## reaction Al(N(CH3)2)2(iPr-amd)* → Al(N(CH3)2)2* + iPr-amd* on Al-terminated NiAl(100), iPr-amd: N,N'-diisopropylacetamidinate
rev-vdW-DF2 results
r(Al···N) of the scissile bond in the transition structure: 2.39 angstrom
absolute value of the transition-state imaginary frequency, frozen slab: 60 cm^-1
q_Bader(ads) at the TS: -1.75 e
zero-point energy correction to the forward activation energy: 0.03 eV

## the reaction Al(Me-amd)Cl* → AlCl* + Me-amd* on Al/Cu-terminated θ-CuAl2(101), Me-amd: N,N'-dimethylacetamidinate
rev-vdW-DF2 results
remark: the surface itself rearranges; DFT didn't follow the whole path
r(Al···N) of the scissile bond in the transition structure: 2.68 angstrom
absolute value of the transition-state imaginary frequency, frozen slab: 66 cm^-1
q_Bader(ads) at the TS: -0.63 e
zero-point energy correction to the forward activation energy: 0.02 eV